Calculated properties

## monoclinic Bi$_8$SeS$_5$ (space group C2/m, no. 12)
PET-OMAD-S (machine-learned potential) results
remark: doubtful: it includes the strain energy of another functional's geometry
energy of mixing ΔE$_{mix}$ (reference states: Bi$_4$Se$_3$ and Bi$_4$S$_3$, both in space group R$\bar{3}$m): 6.747 meV atom⁻¹